DFT results

MgSnAsP [I212121] / HSE / computed bandgap energy 1.72 eV